Calculated properties

Calculations on Sc3AsSe2Br2 (space group Immm) with r2SCAN yield an electron effective mass of 0.68 electron masses.